Calculated properties

Crystal & Symmetry & Case & Theory & Remark & Arrhenius activation energy of the c-axis mass-transport diffusion coefficient of Zr (not the tracer coefficient) at 300 °C [eV] & log₁₀(D$_{c}$ / cm² s⁻¹) for net Zr transport at 100 °C (non-tracer) & log₁₀(D$_{c}$ / cm² s⁻¹) for net Zr transport at 300 °C (non-tracer) & log₁₀(D$_{c}$ / cm² s⁻¹) for net Zr transport at 400 °C (non-tracer) \\
\hline
ZrAl & Cmcm & stoichiometric crystal & RPBE + transition-state theory with r²SCAN vibrations & the same calculation in r2SCAN missed its lab check on diffusion in compounds; a lower path may exist & 3.70 & -51.3 & -33.9 & -29.0 \\